Calculated properties

When an orthorhombic (Pca2_1) Hf0.5Zr0.5O2(001) ferroelectric capacitor with Ti-terminated TiN(111) electrodes at zero bias (8 cation planes thick, ordered alloy, rock-salt TiN strained to fit the film, abrupt single-domain model, polarization counted from cubic fluorite, with 1/2 O removed for each outermost cation at its top interface, polarized away from the top interface, at the interface that the polarization points toward) is calculated with r2SCAN+rVV10 (remark: not checked against measurements; the film became distorted at an interface; the film reconstructed here), the areal density of contacts from the film's Zr to the electrode's Ti is 13.9 per nm², the shortest length of contacts from the film's Zr to the electrode's Ti is 2.88 Å and the mean length of contacts from the film's Zr to the electrode's Ti is 3.37 Å.